Calculated properties

ScBiO2Se (Cmcm)
functional: PBEsol
remark: doubtful: the cell and its end members may not have kept one structure
energy of mixing from Bi2O2Se and Sc2O2Se in the I4/mmm structure: 39.29 meV/atom